| formula | case | theory | remark | C_Q(¹⁷O) [MHz] |
|---|---|---|---|---|
| a-InGaZnO₄ at a low density of 4.75 g/cm³ | O atom (bonded to 1 In, 1 Ga and 1 Zn; to 2 In, 1 Ga and 1 Zn without the defect; 3.82 Å from the defect) at an O vacancy (charge +2; the missing O was bonded to 3 In and 1 Ga; nearest metals In at 2.0 Å, Ga at 2.2 Å, In at 2.4 Å, In at 2.8 Å and Zn at 3.5 Å) | LAK on r²SCAN geometries | such values missed their lab check; a learned potential made the glass | 4.13 |